Calculated properties

SnWO4(110)/SnO2(100) stack, fit 3
functional: r²SCAN+rVV10 with HSE06 band edges
valence offset (film less substrate): 2.11 eV
conduction offset (film less substrate): 1.03 eV

GaSe(0001) (P63/mmc)/ZnSiN2(100) stack
functional: r²SCAN+rVV10 with HSE06 band edges
valence offset (film less substrate): 1.47 eV
conduction offset (film less substrate): -1.61 eV